Formula & Case & Theory & Remark & Result \\
\hline
amorphous HfO2 with 6.7 OH per nm², then modified (added HCl: 0.8 per nm²) & recoil ejection of HfCl from the surface, HfCl launched as a whole along the outward normal, its Hf having 6 bonds to surface O and lying 3.26 Å below the outermost atom, 1.19 nm² surface cell, T = 0 K & RPBE on r²SCAN geometries & not checked against measurements; a learned potential made the glass & ΔE for removal of neutral HfCl to infinity (all atoms frozen) 18.47 eV \\
clean Cu(111) surface after addition of 1.5 O/nm² & recoil ejection of CuO from the surface, kick along the outward normal to the group CuO as a whole with ligands that it shared with its neighbours, which has 9 Cu-Cu and 2 O-Cu bonds to the surface and whose Cu lies 1.09 Å below the highest atom, 0.66 nm² cell at 0 K & RPBE on r²SCAN geometries & the same calculation in r2SCAN missed its lab check on differences between elements' cohesive energies & ΔE for removal of neutral CuO to infinity (all atoms frozen) 4.75 eV \\